Computed values

Calculations on a 2D sheet of orthorhombic GeSe (2 monolayers) with rev-vdW-DF2 yield a mean distance to the closest neighbouring atom of 2.557 Å, a z_max − z_min of the atomic positions of 8.144 Å and an average layer spacing d_avg of 5.553 Å.
Calculations on the (112̄0) surface plane of AsGaInP (R3m, No. 160) (4.1 Å thick) with GGA-PBEsol yield a mean distance to the closest neighbouring atom of 2.385 Å, an extent of the slab's atomic coordinates along the surface normal of 2.875 Å and a shortest interatomic distance of 2.288 Å.
Calculations on the (10-10) surface of delta′-NbN (P63/mmc) (10.2 Å film) with GGA-PBEsol yield a mean distance to the closest neighbouring atom of 2.150 Å, an extent of the slab's atomic coordinates along the surface normal of 9.011 Å and a shortest interatomic distance of 2.115 Å.
With GGA-PBE, we obtain for the (110) surface plane of Fe₃Ni₂ (I4/mmm, No. 139) (7.1 Å thick) a mean distance to the closest neighbouring atom of 2.473 Å, an extent of the slab's atomic coordinates along the surface normal of 5.316 Å and a shortest interatomic distance of 2.460 Å.
With GGA-PBEsol, we obtain for the (100) surface plane of AlLi₂O₄V (Pmmn, No. 59) (10.1 Å thick) a mean distance to the closest neighbouring atom of 1.853 Å, an extent of the slab's atomic coordinates along the surface normal of 8.360 Å and a shortest interatomic distance of 1.762 Å.
Calculations on the (100) surface plane of HfO₂ (P4₂/nmc, No. 137) (5.3 Å thick) with GGA-PBEsol yield a mean distance to the closest neighbouring atom of 2.089 Å, an extent of the slab's atomic coordinates along the surface normal of 3.659 Å and a shortest interatomic distance of 2.043 Å.
Calculations on the (001) surface of reidite (ZrSiO4) (I41/a) (8.0 Å film) with GGA-PBE yield a mean distance to the closest neighbouring atom of 1.743 Å, an extent of the slab's atomic coordinates along the surface normal of 7.024 Å and a shortest interatomic distance of 1.667 Å.
Calculations on the (100) surface plane of AlCo₂Pt (I4/mmm, No. 139) (7.3 Å thick) with GGA-PBEsol yield a mean distance to the closest neighbouring atom of 2.478 Å, an extent of the slab's atomic coordinates along the surface normal of 5.482 Å and a shortest interatomic distance of 2.428 Å.
With GGA-PBEsol, we obtain for the (001) surface plane of pyrite IrO₂ (12.2 Å thick) a mean distance to the closest neighbouring atom of 1.954 Å, an extent of the slab's atomic coordinates along the surface normal of 11.20 Å and a shortest interatomic distance of 1.870 Å.
Calculations on a (11-20) film of PdAu (about 7 Å thick ({110} on the underlying cubic axes), with Pt for the outermost Pd) with GGA-PBEsol yield a mean distance to the closest neighbouring atom of 2.703 Å, a z_max − z_min of the atomic positions of 5.652 Å and a substituent–host NN distance in the slab of 2.626 Å.
Calculations on the (100) surface plane of tetragonal ClOY (7.8 Å thick) with GGA-PBE yield a mean distance to the closest neighbouring atom of 2.409 Å, an extent of the slab's atomic coordinates along the surface normal of 6.094 Å and a shortest interatomic distance of 2.157 Å.
Calculations on the (010) surface plane of PdPtSi₂ (Pmc2₁, No. 26) (6.1 Å thick) with GGA-PBE yield a mean distance to the closest neighbouring atom of 2.389 Å, an extent of the slab's atomic coordinates along the surface normal of 4.777 Å and a shortest interatomic distance of 2.356 Å.
With GGA-PBEsol, we obtain for the (110) surface plane of Ge₄ScV (F222, No. 22) (8.7 Å thick) a mean distance to the closest neighbouring atom of 2.548 Å, an extent of the slab's atomic coordinates along the surface normal of 7.843 Å and a shortest interatomic distance of 2.480 Å.
With GGA-PBEsol, we obtain for the (112̄0) surface plane of CSZr₂ MAX phase (5.1 Å thick) a mean distance to the closest neighbouring atom of 2.315 Å, an extent of the slab's atomic coordinates along the surface normal of 3.819 Å and a shortest interatomic distance of 2.189 Å.
Calculations on the (112̄0) surface plane of wurtzite AlP (7.8 Å thick) with GGA-PBE yield a mean distance to the closest neighbouring atom of 2.337 Å, an extent of the slab's atomic coordinates along the surface normal of 6.180 Å and a shortest interatomic distance of 2.313 Å.
With r2SCAN+D3(BJ), we obtain for a 2D sheet of B₄N₃P (R3̄m, No. 166) (3 monolayers) a mean distance to the closest neighbouring atom of 1.509 Å, a z_max − z_min of the atomic positions of 9.019 Å and an average layer spacing d_avg of 3.908 Å.